DFT results

At the ωB97M-V//ωB97X-D3(BJ) level, ion-pair production in the gas phase (e + WOF2 → WOF⁺ + F⁻ + e) (remark: not checked against measurements) shows a thermochemical threshold energy at 0 K of 11.66 eV.